Within r²SCAN, Ca3SrCl8 (No. 221) (remark: doubtful: the cell and its end members may not have kept one structure) is found to have an enthalpy of mixing ΔH_mix from the Fm-3m end members SrCl2 and CaCl2 of 5.782 meV per atom.